{"formula": "AlNZr3", "sg": "Cmcm", "case": "(110) surface, 12.8 Å thin film", "xc": "DFT (PBEsol)", "surface energy [J/m2]": 2.25}
{"formula": "wurtzite-derived beryllium silicon nitride", "case": "(010) surface, 8.6 Å thin film", "xc": "hybrid DFT (HSE06)", "surface energy [J/m2]": 2.60}
{"formula": "Sn2SrTe3", "sg": "Immm", "case": "(100) surface, 9.1 Å thin film", "xc": "BLYP", "remark": "doubtful: it includes the strain energy of another functional's geometry", "surface energy [J/m2]": 0.08}
{"formula": "Zn2NI", "sg": "Pnma", "case": "(100) surface, 9.5 Å film", "xc": "DFT-LDA", "remark": "doubtful: it includes the strain energy of another functional's geometry", "surface energy [J/m2]": 0.74}
{"formula": "Cu2PS4", "sg": "I-42m", "case": "(100) surface, 13.3 Å thin film", "xc": "MACE-MPA-0 (machine-learned potential)", "surface energy [J/m2]": 0.20}
{"formula": "AgCuSr", "sg": "P-6m2", "case": "(11-20) surface, 11.2 Å thin film", "xc": "DFT (PBEsol)", "surface energy [J/m2]": 0.86}
{"formula": "Mo8TaW2", "sg": "C2/m", "case": "(110) surface, 12.4 Å thin film", "xc": "HISS", "remark": "doubtful: it includes the strain energy of another functional's geometry", "surface energy [J/m2]": 3.87}
{"formula": "Ag4Cu3", "sg": "C2/m", "case": "(100) surface, 9.4 Å thin film", "xc": "r2SCAN+SOC", "surface energy [J/m2]": 1.18}
{"formula": "La5SnTe4", "sg": "I4/m", "case": "(100) surface, 10.2 Å thin film", "xc": "DFT (PBEsol)", "surface energy [J/m2]": 0.75}
{"formula": "lanthanum titanium trioxide", "sg": "C2/m", "case": "(001) surface, 5.8 Å thin film", "xc": "AM05", "remark": "doubtful: it includes the strain energy of another functional's geometry", "surface energy [J/m2]": 1.51}
{"formula": "Al4Co2Rh", "sg": "R-3m", "case": "(11-20) surface, 10.2 Å thin film", "xc": "PET-OMat-S (machine-learned potential)", "surface energy [J/m2]": 1.76}
{"formula": "PtSbSe", "sg": "Pmn2_1", "case": "(010) surface, 10.3 Å thin film", "xc": "PET-OMat-S (machine-learned potential)", "surface energy [J/m2]": 1.07}
{"formula": "δ-Al3Pd2", "case": "(11-20) surface, 6.3 Å thin film", "xc": "optB88-vdW", "remark": "doubtful: it includes the strain energy of another functional's geometry", "surface energy [J/m2]": 1.44}
{"formula": "barium acetylide", "sg": "C2/c", "case": "(010) surface, 9.4 Å thin film", "xc": "DFT (r2SCAN)", "surface energy [J/m2]": 0.68}
{"formula": "Nb2Sn3", "sg": "Cmce", "case": "(110) surface, 11.2 Å thin film", "xc": "DFT (r2SCAN)", "surface energy [J/m2]": 1.03}
{"formula": "Al4CuNi2", "sg": "Amm2", "case": "(010) surface, 6.9 Å thin film", "xc": "PET-OMat-S (machine-learned potential)", "surface energy [J/m2]": 1.79}